{"formula": "TiHf3Br10I2", "sg": "Cm, monoclinic", "xc": "SevenNet-0 (machine-learned potential)", "remark": "doubtful: it includes the strain energy of another functional's geometry", "E_mix (ref. Ti2Br5I and Hf2Br5I, both Amm2) [meV/atom]": -14.53}